Relaxed structures from a DFT study of interstitial H near the interface of SiO2 on GaN(1-100)

They can include metastable forms and reference structures, such as a clean host or a free molecule. Learned potentials proposed many of the starting structures, and made any amorphous part.

A periodic cell (Ga80H5N80O70Si35, charge -1), relaxed in r2SCAN:
270
Lattice="12.7344 0 0 0 10.3688 0 -0.7418 0.9081 25.2844" pbc="T T T"
N 10.891 4.714 0.412
Ga 10.908 2.733 0.599
N 4.579 4.827 0.631
Ga 1.41 8.068 0.626
N 1.5 10.051 0.616
Ga 1.39 2.813 0.668
N 7.731 4.636 0.685
N 1.38 4.768 0.656
Ga 7.719 8.044 0.711
Ga 10.933 7.953 0.661
N 4.631 9.929 0.725
N 10.854 9.902 0.653
Ga 4.6 2.868 0.822
Ga 4.547 8.023 0.783
Ga 7.76 2.716 0.927
N 7.663 10.009 0.914
Ga 12.546 0.242 1.497
Ga 9.339 5.38 1.549
Ga 12.481 5.438 1.473
N 12.508 2.194 1.573
Ga 2.964 5.463 1.593
N 9.341 7.326 1.632
N 12.548 7.389 1.595
Ga 9.324 0.213 1.724
N 9.417 2.16 1.729
N 2.942 2.285 1.662
Ga 6.175 5.411 1.658
N 6.157 7.347 1.687
N 2.921 7.397 1.677
Ga 3.098 0.308 1.76
N 6.169 2.261 1.816
Ga 6.046 0.294 1.878
H 4.532 0.896 2.654
N 12.497 4.781 3.35
Ga 12.512 2.818 3.413
N 2.963 4.81 3.443
N 9.348 4.772 3.42
Ga 12.526 8.01 3.432
N 12.505 9.972 3.379
Ga 9.367 2.818 3.522
Ga 2.974 2.85 3.5
N 6.156 4.802 3.506
Ga 2.921 7.988 3.511
Ga 6.164 7.976 3.527
Ga 9.348 7.974 3.472
N 2.876 9.899 3.547
N 9.358 9.928 3.529
Ga 6.142 2.848 3.608
N 6.209 9.886 3.643
Ga 4.529 0.273 4.339
Ga 1.342 5.415 4.345
Ga 10.943 5.418 4.346
Ga 1.326 0.233 4.382
Ga 10.957 0.226 4.38
N 1.353 2.198 4.386
N 10.96 2.182 4.419
Ga 4.544 5.431 4.409
Ga 7.77 5.413 4.397
N 7.775 7.347 4.435
N 1.33 7.353 4.431
N 4.536 7.368 4.429
N 10.953 7.366 4.399
Ga 7.777 0.214 4.459
N 7.776 2.181 4.458
N 4.535 2.256 4.511
Ga 1.362 2.83 6.218
Ga 10.938 2.83 6.238
N 1.359 4.786 6.206
N 7.758 4.782 6.246
N 10.933 4.786 6.207
Ga 4.541 8.04 6.247
Ga 10.951 8.009 6.236
N 1.349 9.973 6.237
N 4.54 9.986 6.237
N 10.945 9.963 6.233
Ga 7.761 2.827 6.274
Ga 4.549 2.859 6.3
N 4.554 4.812 6.265
Ga 1.362 8.02 6.251
Ga 7.756 8.014 6.257
N 7.764 9.963 6.297
Ga 2.945 5.444 7.141
Ga 12.514 5.427 7.149
Ga 2.954 10.61 7.141
Ga 6.133 10.609 7.14
N 2.942 2.198 7.163
N 6.163 2.199 7.183
N 9.355 2.195 7.194
N 12.513 2.193 7.167
Ga 6.161 5.44 7.155
Ga 9.352 5.422 7.155
N -0.206 7.377 7.217
N 2.948 7.395 7.205
N 6.142 7.388 7.171
N 9.363 7.373 7.168
Ga 9.36 10.607 7.165
Ga 12.519 10.607 7.167
Ga -0.229 2.839 8.984
Ga 2.951 2.841 8.972
Ga 6.164 2.845 8.998
Ga 9.339 2.837 9.025
N -0.227 4.795 9.001
N 2.947 4.8 8.982
N 6.167 4.799 9.003
N 9.349 4.787 9.007
Ga 6.137 8.025 9.001
Ga 9.366 8.02 8.989
N -0.214 9.967 9.007
N 2.952 9.976 8.991
N 6.137 9.973 8.983
N 9.35 9.975 9.005
Ga -0.187 8.02 9.059
Ga 2.951 8.033 9.052
N 1.362 2.181 9.872
N 4.56 2.192 9.874
Ga 4.552 5.446 9.877
Ga 7.763 5.412 9.938
Ga 1.364 5.459 9.912
N 7.758 7.364 9.867
Ga 1.376 10.585 9.934
Ga 4.545 10.599 9.903
Ga 7.729 10.628 9.872
Ga 10.94 10.613 9.919
N 7.738 2.215 9.965
N 10.928 2.204 9.953
Ga 10.925 5.416 9.954
N 4.544 7.396 9.986
N 10.947 7.37 9.962
N 1.396 7.404 10.088
Ga 1.371 2.874 11.641
Ga 7.768 8.04 11.647
Ga 4.546 2.852 11.666
N 1.354 4.838 11.727
N 4.555 4.81 11.687
N 4.526 9.965 11.731
N 7.715 9.985 11.679
N 10.942 9.957 11.74
Ga 7.71 2.839 11.818
Ga 10.935 2.852 11.783
N 7.782 4.782 11.806
N 10.901 4.8 11.813
Ga 4.569 8.03 11.843
Ga 10.951 8.009 11.777
N 1.381 9.938 11.767
Ga 1.405 8.017 12.013
N 2.945 2.232 12.528
N -0.168 2.151 12.621
N 6.245 7.34 12.618
Ga 9.318 10.589 12.599
N 6.084 2.146 12.729
N 9.332 2.153 12.655
Ga 2.977 5.418 12.659
Ga 6.141 5.383 12.656
N 9.315 7.426 12.66
Ga -0.206 10.549 12.7
Ga 2.956 10.618 12.722
Ga 6.127 10.552 12.667
Ga -0.22 5.372 12.758
Ga 9.338 5.444 12.815
N -0.249 7.326 12.916
N 3.097 7.375 13.117
H 9.361 2.428 13.639
Si 2.888 2.868 14.168
O 5.986 4.417 14.193
O 2.877 4.455 14.163
O 6.089 9.546 14.197
O 9.156 9.782 14.2
H 2.884 10.289 14.2
Si 0.029 2.763 14.251
Si 5.752 2.843 14.331
O -0.199 4.345 14.267
Si 6.368 7.973 14.262
Si 9.213 8.186 14.264
O -0.226 9.619 14.282
Si 12.147 8.078 14.52
O 9.468 5.036 14.595
O 1.502 2.305 14.793
O 4.267 2.362 14.831
Si 3.628 7.485 14.891
O 7.825 7.606 14.902
O 5.208 7.086 14.959
O 10.601 7.761 14.953
O 11.642 1.921 15.057
O 6.67 2.155 15.434
O 3.676 8.919 15.697
O 0.162 7.378 15.761
O 2.847 6.449 15.851
Si 9.365 4.713 16.167
O 7.903 4.14 16.519
Si 11.363 2.286 16.603
O 10.386 3.54 16.612
Si 7.268 2.706 16.825
O 8.244 1.482 17.146
O 0.035 2.697 17.267
O 9.62 5.882 17.253
Si 3.899 9.162 17.302
O 10.769 1.026 17.418
Si 0.101 7.588 17.38
Si 2.787 6.411 17.482
O 0.415 9.165 17.573
O 2.805 10.298 17.683
O 1.244 6.581 17.941
O 3.632 7.703 17.977
O 5.295 9.622 18.008
O 6.291 2.958 18.069
O 3.422 5.086 18.149
Si 9.354 1.083 18.208
O 11.483 7.304 18.195
Si 1.443 9.98 18.502
Si 10.122 6.548 18.633
Si 0.432 2.493 18.819
O 9.014 10.034 18.821
O 0.806 0.953 19.09
O 1.652 3.449 19.109
O 8.939 7.52 19.142
O 9.408 2.253 19.328
Si 3.108 4.019 19.341
O 4.159 2.805 19.396
Si 5.746 2.56 19.529
Si 5.629 9.847 19.61
O 1.831 8.981 19.685
O 6.057 1.017 19.838
O 11.947 2.939 19.758
O 10.445 5.609 19.937
Si 8.551 8.903 19.859
O 6.934 8.974 20.062
Si 10.592 2.397 20.432
O 4.301 9.572 20.518
O 6.406 3.417 20.739
O 3.118 4.685 20.799
O 10.885 0.905 20.944
O 3.324 7.237 20.931
Si 2.911 8.775 20.854
O 8.172 5.335 21.146
O 5.48 5.813 21.201
O 9.424 9.094 21.225
Si 9.772 5.09 21.332
O 10.095 3.505 21.487
Si 6.699 4.791 21.542
Si 3.886 5.879 21.533
O 12.059 8.991 21.786
Si 10.714 9.914 21.806
O 2.054 9.156 22.154
O 10.36 5.778 22.707
Si 0.577 9.298 22.815
O 3.494 5.753 23.105
O 0.307 10.879 23.138
O 6.703 4.69 23.16
O 10.527 10.442 23.309
O 2.629 0.944 23.777
O 8.215 11.038 23.84
O 5.454 11.107 23.828
O 8.274 6.617 23.91
Si 9.877 6.48 24.105
O 5.622 6.82 24.109
Si 6.904 5.872 24.247
O 0.544 8.431 24.172
Si 9.743 1.045 24.299
Si 1.108 1.303 24.275
O 10.093 2.611 24.361
O 0.764 2.864 24.352
Si 4.035 6.595 24.369
O 10.434 7.943 24.37
Si 4.039 1.283 24.466
O 3.446 8.063 24.499
H 7.04 8.724 24.49
Si 6.86 1.186 24.553
O 7 2.759 24.647
O 4.1 2.88 24.568
H 0.669 6.041 24.984

A periodic cell (Ga80H5N80O70Si35, charge -1), relaxed in r2SCAN:
270
Lattice="12.7344 0 0 0 10.3688 0 -0.7418 0.9081 25.2844" pbc="T T T"
N 10.891 4.7 0.41
Ga 10.905 2.722 0.591
N 4.562 4.919 0.558
Ga 1.391 8.025 0.595
N 10.853 9.88 0.638
N 1.447 10 0.572
Ga 1.384 2.771 0.664
N 7.698 4.603 0.69
N 1.392 4.731 0.672
Ga 10.93 7.927 0.654
Ga 7.746 7.999 0.686
Ga 4.558 8.067 0.8
N 4.627 10.009 0.842
Ga 7.756 2.681 0.933
N 7.723 9.957 0.882
Ga 4.593 2.918 0.99
Ga 12.523 0.236 1.483
Ga 9.326 5.352 1.545
Ga 12.485 5.411 1.474
N 12.494 2.182 1.57
Ga 2.98 5.472 1.592
N 9.346 7.3 1.632
N 12.547 7.366 1.585
Ga 2.966 0.241 1.689
Ga 9.352 0.211 1.719
N 2.881 2.14 1.658
N 9.428 2.153 1.73
Ga 6.136 5.418 1.651
N 2.92 7.421 1.66
N 6.168 7.37 1.685
Ga 6.179 0.218 1.844
N 6.226 2.107 1.842
H 4.541 3.616 2.525
Ga 12.53 2.818 3.41
Ga 3.043 2.889 3.433
N 9.354 4.77 3.419
N 12.492 4.783 3.352
Ga 12.531 8.016 3.418
N 12.532 9.977 3.369
Ga 9.368 2.816 3.522
N 6.198 4.836 3.519
N 2.91 4.865 3.463
Ga 2.938 8.005 3.498
Ga 6.166 7.978 3.527
Ga 9.353 7.976 3.464
N 9.355 9.933 3.525
N 2.967 9.955 3.507
Ga 6.108 2.867 3.563
N 6.159 9.917 3.626
Ga 10.943 5.419 4.34
Ga 7.767 0.241 4.449
Ga 10.969 0.23 4.372
Ga 1.368 0.269 4.358
N 1.384 2.22 4.367
N 10.97 2.183 4.414
Ga 1.322 5.445 4.351
Ga 4.543 5.428 4.381
Ga 7.789 5.43 4.4
N 1.34 7.395 4.421
N 4.54 7.377 4.428
N 7.78 7.372 4.434
N 10.959 7.371 4.39
Ga 4.544 0.228 4.455
N 4.545 2.158 4.494
N 7.771 2.195 4.453
Ga 1.372 2.838 6.195
Ga 10.945 2.833 6.231
N 1.354 4.795 6.206
N 4.559 4.789 6.239
N 7.771 4.787 6.247
N 10.937 4.791 6.204
Ga 1.369 8.03 6.246
Ga 10.958 8.013 6.228
N 1.37 9.983 6.213
N 10.954 9.966 6.223
Ga 4.556 2.831 6.272
Ga 7.767 2.832 6.261
Ga 4.547 8.01 6.26
Ga 7.763 8.017 6.257
N 4.548 9.955 6.286
N 7.764 9.967 6.283
Ga 2.95 5.43 7.128
Ga 6.165 5.424 7.141
Ga 12.516 5.431 7.149
Ga -0.203 10.614 7.15
N -0.21 2.198 7.156
N 2.948 2.197 7.155
N 6.169 2.196 7.177
N 9.363 2.197 7.188
Ga 9.36 5.425 7.155
N -0.199 7.384 7.209
N 2.949 7.384 7.204
N 6.151 7.376 7.17
N 9.371 7.377 7.163
Ga 2.95 10.613 7.155
Ga 6.151 10.609 7.157
Ga 9.367 10.612 7.152
Ga -0.221 2.84 8.974
Ga 2.959 2.841 8.963
Ga 6.169 2.844 8.991
Ga 9.347 2.838 9.017
N -0.222 4.797 8.999
N 2.954 4.799 8.974
N 6.171 4.797 8.995
N 9.357 4.789 9.005
Ga 2.956 8.027 9.05
Ga 6.144 8.018 8.999
Ga 9.374 8.022 8.984
N -0.204 9.971 8.992
N 2.955 9.972 8.994
N 6.147 9.968 8.989
N 9.357 9.977 8.993
Ga -0.18 8.023 9.052
N 1.369 2.182 9.865
N 4.566 2.188 9.867
N 10.937 2.205 9.946
Ga 4.558 5.444 9.869
Ga 7.769 5.411 9.93
Ga 1.371 5.459 9.905
N 7.767 7.364 9.862
Ga 1.38 10.586 9.932
Ga 4.551 10.597 9.903
Ga 7.74 10.629 9.871
Ga 10.948 10.615 9.907
N 7.745 2.216 9.957
Ga 10.932 5.418 9.951
N 4.55 7.394 9.981
N 10.955 7.372 9.956
N 1.401 7.404 10.083
Ga 1.378 2.876 11.635
Ga 7.775 8.04 11.641
Ga 4.552 2.851 11.658
N 1.361 4.838 11.721
N 4.562 4.809 11.679
N 4.531 9.964 11.73
N 7.724 9.985 11.676
N 10.95 9.96 11.729
Ga 7.717 2.84 11.811
Ga 10.943 2.854 11.776
N 7.788 4.782 11.799
N 10.908 4.802 11.809
Ga 4.575 8.029 11.839
Ga 10.958 8.012 11.771
N 1.385 9.938 11.762
Ga 1.411 8.018 12.008
N 2.951 2.233 12.522
N -0.161 2.153 12.617
N 9.34 2.155 12.648
Ga 6.148 5.383 12.649
N 6.252 7.34 12.612
Ga 9.326 10.59 12.593
N 6.091 2.146 12.72
Ga 2.984 5.418 12.652
N 9.322 7.429 12.653
Ga -0.201 10.552 12.694
Ga 2.961 10.62 12.717
Ga 6.135 10.551 12.662
Ga -0.213 5.375 12.753
Ga 9.343 5.447 12.806
N -0.242 7.329 12.913
N 3.103 7.373 13.109
H 9.368 2.429 13.632
Si 0.039 2.767 14.245
Si 2.897 2.869 14.163
O 5.993 4.416 14.184
O 2.889 4.456 14.159
O 6.098 9.545 14.192
O 9.165 9.783 14.194
H 2.88 10.294 14.195
Si 5.76 2.843 14.322
O -0.188 4.349 14.261
Si 6.375 7.972 14.256
Si 9.22 8.187 14.257
O -0.225 9.623 14.276
Si 12.152 8.082 14.516
O 9.468 5.049 14.587
O 1.511 2.308 14.788
O 4.277 2.361 14.824
Si 3.634 7.485 14.883
O 7.831 7.607 14.896
O 10.606 7.761 14.948
O 5.214 7.084 14.952
O 11.65 1.932 15.056
O 6.685 2.154 15.421
O 3.688 8.927 15.672
O 2.85 6.458 15.85
O 0.166 7.387 15.761
Si 9.359 4.728 16.158
O 7.897 4.153 16.506
Si 11.37 2.313 16.597
O 10.377 3.553 16.6
Si 7.276 2.712 16.812
O 8.262 1.497 17.137
O 9.617 5.893 17.248
O 0.038 2.757 17.252
Si 3.903 9.184 17.275
O 10.79 1.054 17.423
Si 0.1 7.606 17.379
Si 2.791 6.434 17.483
O 0.401 9.187 17.562
O 2.801 10.319 17.637
O 1.251 6.611 17.945
O 6.291 2.96 18.049
O 3.636 7.732 17.958
O 5.297 9.649 17.986
Si 9.367 1.09 18.2
O 3.428 5.114 18.159
O 11.485 7.307 18.196
Si 1.441 10.018 18.466
Si 10.123 6.549 18.631
Si 0.431 2.539 18.803
O 9.036 10.028 18.79
O 0.819 0.999 19.046
O 1.637 3.506 19.125
O 8.943 7.52 19.145
O 9.404 2.241 19.339
O 4.139 2.795 19.344
Si 3.113 4.033 19.338
Si 5.728 2.569 19.503
Si 5.636 9.861 19.59
O 11.938 2.957 19.741
O 1.827 9.042 19.666
O 6.053 1.032 19.829
Si 8.562 8.914 19.844
O 10.438 5.602 19.931
O 6.945 8.995 20.038
Si 10.599 2.394 20.43
O 4.313 9.571 20.5
O 6.363 3.445 20.711
O 3.179 4.663 20.812
O 3.314 7.222 20.783
Si 2.92 8.77 20.804
O 10.92 0.906 20.937
O 8.17 5.32 21.156
O 5.5 5.867 21.19
O 9.434 9.113 21.209
Si 9.772 5.08 21.33
O 10.1 3.497 21.489
Si 6.683 4.803 21.532
Si 3.898 5.922 21.488
O 12.071 8.969 21.763
Si 10.737 9.91 21.792
O 2.083 9.091 22.136
O 10.366 5.771 22.7
Si 0.603 9.255 22.784
O 3.469 5.901 23.049
O 6.656 4.666 23.148
O 0.363 10.845 23.084
O 10.561 10.436 23.3
O 8.224 11.012 23.8
O 2.649 0.971 23.854
O 8.268 6.553 23.916
O 5.428 11.142 23.899
Si 9.872 6.456 24.103
O 5.644 6.835 24.082
O 0.553 8.389 24.141
Si 6.88 5.837 24.244
Si 9.749 1.027 24.281
Si 1.092 1.288 24.25
O 0.699 2.834 24.33
Si 4.044 6.698 24.33
O 10.094 2.591 24.356
O 10.41 7.93 24.357
Si 6.886 1.176 24.537
O 3.529 8.201 24.465
H 7.072 8.688 24.466
Si 4.04 1.373 24.553
O 7.066 2.744 24.64
O 4.098 2.96 24.671
H 0.687 5.983 24.993

A periodic cell (Ga80H5N80O70Si35, charge +1), relaxed in HSE06:
270
Lattice="12.7344 0 0 0 10.3688 0 -0.7418 0.9081 25.2844" pbc="T T T"
Ga 3.924 3.095 0.235
N 10.876 4.691 0.423
N 4.454 4.896 0.537
Ga 10.884 2.723 0.597
Ga 1.378 8.098 0.587
N 1.484 10.104 0.591
N 7.676 4.577 0.689
N 1.357 4.758 0.681
Ga 10.926 7.924 0.657
Ga 7.748 7.965 0.683
N 10.873 9.875 0.657
Ga 1.269 2.81 0.766
Ga 4.552 8.067 0.811
Ga 7.809 2.677 0.924
N 7.748 9.931 0.894
N 4.66 10.026 0.855
H 5.546 2.292 1.326
Ga 12.516 0.222 1.52
Ga 9.318 5.345 1.549
Ga 12.445 5.444 1.49
N 12.457 2.17 1.606
Ga 6.125 5.371 1.626
Ga 2.907 5.546 1.615
N 9.341 7.287 1.63
N 12.555 7.394 1.585
Ga 9.375 0.184 1.736
Ga 3.009 0.308 1.698
N 9.433 2.13 1.742
N 2.948 2.274 1.652
N 6.143 7.327 1.675
N 2.903 7.469 1.657
Ga 6.226 0.14 1.874
N 6.312 2.065 1.933
N 2.96 4.83 3.42
N 9.34 4.753 3.414
N 12.495 4.787 3.352
Ga 12.531 8.006 3.434
N 12.538 9.97 3.382
Ga 9.378 2.804 3.539
Ga 12.5 2.827 3.451
Ga 2.986 2.881 3.491
N 6.132 4.775 3.47
Ga 6.159 7.948 3.537
Ga 2.938 8.04 3.507
Ga 9.349 7.951 3.474
N 9.36 9.911 3.534
N 2.975 10.001 3.489
N 6.165 9.894 3.644
Ga 6.167 2.839 3.656
Ga 10.968 0.21 4.399
Ga 1.361 0.256 4.379
N 1.374 2.215 4.36
N 4.539 2.194 4.441
N 10.964 2.168 4.426
Ga 1.342 5.434 4.352
Ga 4.537 5.436 4.404
Ga 7.763 5.397 4.389
Ga 10.934 5.411 4.357
N 7.764 7.337 4.422
N 1.358 7.384 4.408
N 4.528 7.377 4.419
N 10.958 7.359 4.387
Ga 4.552 0.234 4.465
Ga 7.785 0.204 4.479
N 7.788 2.167 4.467
Ga 1.368 2.831 6.22
N 1.362 4.787 6.187
N 4.555 4.784 6.229
N 7.757 4.769 6.226
N 10.934 4.776 6.199
Ga 10.956 7.997 6.242
N 1.372 9.971 6.208
N 10.956 9.951 6.229
Ga 4.552 2.83 6.278
Ga 7.774 2.816 6.292
Ga 10.942 2.82 6.256
Ga 1.371 8.014 6.256
Ga 4.545 8.008 6.272
Ga 7.759 7.991 6.267
N 7.766 9.943 6.289
N 4.547 9.96 6.272
N 2.952 2.188 7.14
Ga 2.95 5.426 7.141
N -0.207 2.184 7.152
N 6.16 2.183 7.16
N 9.362 2.178 7.191
Ga 6.162 5.414 7.154
Ga 9.353 5.408 7.159
Ga 12.516 5.418 7.153
N -0.197 7.37 7.2
N 2.952 7.378 7.197
N 6.145 7.365 7.162
N 9.366 7.359 7.156
Ga -0.201 10.597 7.165
Ga 2.95 10.601 7.168
Ga 6.153 10.593 7.171
Ga 9.369 10.59 7.173
Ga -0.22 2.826 8.986
Ga 2.961 2.827 8.971
Ga 6.165 2.828 8.997
Ga 9.346 2.823 9.033
N -0.22 4.783 8.988
N 2.954 4.785 8.965
N 6.169 4.781 8.986
N 9.353 4.773 8.994
Ga 6.142 8.003 9.01
Ga 9.372 8.003 8.994
N -0.202 9.955 8.989
N 2.956 9.96 8.988
N 6.145 9.953 8.984
N 9.357 9.958 8.994
Ga -0.179 8.006 9.062
Ga 2.956 8.015 9.062
N 1.372 2.168 9.86
N 4.564 2.175 9.862
N 7.74 2.2 9.948
N 10.939 2.19 9.941
Ga 1.371 5.445 9.91
Ga 4.557 5.43 9.876
Ga 7.767 5.394 9.937
N 7.764 7.347 9.857
N 10.955 7.356 9.949
Ga 1.381 10.571 9.941
Ga 4.551 10.583 9.911
Ga 7.739 10.612 9.878
Ga 10.95 10.598 9.915
Ga 10.93 5.402 9.954
N 4.55 7.38 9.976
N 1.401 7.39 10.076
Ga 1.378 2.861 11.641
Ga 7.773 8.025 11.645
Ga 4.552 2.836 11.665
N 1.362 4.824 11.715
N 4.56 4.793 11.673
N 4.532 9.948 11.725
N 10.951 9.944 11.724
N 7.722 9.969 11.671
Ga 7.714 2.823 11.814
Ga 10.944 2.839 11.783
N 7.787 4.765 11.791
N 10.906 4.787 11.802
Ga 4.576 8.014 11.847
Ga 10.959 7.996 11.775
N 1.386 9.922 11.758
Ga 1.413 8.004 12.02
N 2.951 2.217 12.517
N -0.161 2.138 12.613
N 9.338 2.136 12.636
Ga 6.146 5.368 12.648
N 6.25 7.323 12.604
N 9.321 7.414 12.643
Ga 9.326 10.572 12.592
N 6.091 2.13 12.715
Ga -0.213 5.361 12.749
Ga 2.985 5.401 12.656
Ga -0.201 10.538 12.694
Ga 6.135 10.535 12.664
Ga 2.961 10.606 12.718
Ga 9.34 5.434 12.808
N -0.241 7.315 12.905
N 3.102 7.36 13.1
H 9.364 2.407 13.619
Si 0.042 2.756 14.244
Si 2.897 2.851 14.162
O -0.182 4.334 14.246
O 2.887 4.436 14.153
O 5.982 4.397 14.17
O 6.096 9.524 14.181
O 9.161 9.763 14.184
H 2.882 10.269 14.198
Si 5.755 2.828 14.319
Si 6.374 7.955 14.251
Si 9.217 8.171 14.251
O -0.227 9.606 14.264
Si 12.149 8.07 14.511
O 9.445 5.045 14.586
O 1.51 2.291 14.78
O 4.275 2.34 14.813
O 5.211 7.068 14.937
Si 3.637 7.478 14.88
O 7.83 7.592 14.883
O 10.605 7.746 14.93
O 11.652 1.933 15.055
O 6.678 2.154 15.423
O 3.697 8.911 15.677
O 2.848 6.452 15.838
O 0.161 7.385 15.758
Si 9.341 4.729 16.157
O 7.886 4.15 16.513
Si 11.355 2.319 16.589
O 10.368 3.56 16.585
Si 7.247 2.721 16.817
O 8.207 1.497 17.176
O 9.592 5.892 17.249
O 0.012 2.749 17.27
Si 3.902 9.165 17.28
O 10.755 1.061 17.398
Si 0.096 7.593 17.374
Si 2.784 6.425 17.467
O 0.399 9.168 17.58
O 2.799 10.296 17.641
O 1.247 6.598 17.932
O 6.244 2.991 18.038
O 3.631 7.714 17.962
O 5.291 9.634 17.997
O 3.415 5.106 18.149
Si 9.353 1.116 18.198
O 11.481 7.292 18.185
Si 1.441 10.001 18.469
Si 10.108 6.564 18.614
Si 0.423 2.519 18.81
O 9.055 10.07 18.836
O 0.812 0.98 19.049
O 1.635 3.479 19.124
O 8.943 7.551 19.134
O 9.417 2.288 19.314
Si 3.088 4.049 19.335
O 4.137 2.839 19.419
Si 5.723 2.592 19.5
Si 5.646 9.882 19.583
O 1.844 9.034 19.677
O 6.052 1.056 19.814
O 11.957 2.947 19.781
Si 8.568 8.934 19.847
O 10.412 5.633 19.932
O 6.954 9.026 20.053
Si 10.583 2.434 20.424
O 4.331 9.611 20.511
O 6.386 3.456 20.71
O 3.097 4.737 20.794
Si 2.93 8.851 20.83
O 10.844 0.962 20.992
O 3.309 7.308 20.966
O 8.148 5.368 21.184
O 5.463 5.854 21.224
O 9.445 9.105 21.224
Si 9.749 5.111 21.318
O 10.074 3.534 21.484
Si 6.673 4.811 21.526
Si 3.866 5.933 21.503
O -0.623 9.092 21.747
Si 10.721 9.942 21.787
O 2.096 9.292 22.135
O 10.34 5.777 22.711
Si 0.614 9.418 22.766
O 3.466 5.825 23.097
O 0.368 11.018 23.116
O 6.648 4.672 23.156
O 10.591 10.405 23.331
O 8.269 11.014 23.826
O 2.703 0.988 23.869
O 5.479 11.079 23.905
O 8.253 6.575 23.964
Si 9.861 6.456 24.105
O 5.621 6.831 24.142
O 0.566 8.55 24.125
Si 6.872 5.835 24.242
Si 9.796 1.016 24.293
Si 1.17 1.371 24.279
Si 4.022 6.723 24.311
O 10.158 2.577 24.379
O 1.062 2.986 24.438
O 10.43 7.907 24.386
Si 6.927 1.141 24.55
Si 4.11 1.3 24.547
O 3.506 8.21 24.471
H 7.045 8.703 24.452
O 4.254 2.91 24.649
O 7.034 2.714 24.658
H 0.624 5.988 24.996
